Formula & Space group & Theory & Remark & Result \\
\hline
AuAlSSe & Cc & PBEsol & - & mean electron effective mass 0.36 electron masses \\
Cs$_2$PtAuO$_6$ & Fm$\bar{3}$m & SevenNet-l3i5 (machine-learned potential) & without LO-TO splitting & highest zone-center phonon frequency 429 cm⁻¹ \\